| Crystal | Symmetry | System | Method | Remark | Residual resistivity of one spin channel alone (spin parallel to the starting moments) [μΩ cm] | Residual resistivity of one spin channel alone (spin antiparallel to the starting moments) [μΩ cm] |
|---|---|---|---|---|---|---|
| CoAl | Pm-3m, No. 221 | chemical (antisite) disorder, long-range order parameter 0.51, where 1 is ordered and 0 random, begun with parallel moments, atoms at rest, averaged over directions | PBEsol + Kubo-Greenwood | not checked against measurements; functionals differ widely on it; a cell changed shape, which a film might not allow | 200 | 540 |
| amorphous Ni72Al18C10 | - | melt-quenched, begun with parallel moments, atoms at rest | LDA + Kubo-Greenwood on PBEsol geometries | the same calculation in PBEsol missed its lab check on glasses; some light atoms bonded to each other; a learned potential made the glass | 190 | 190 |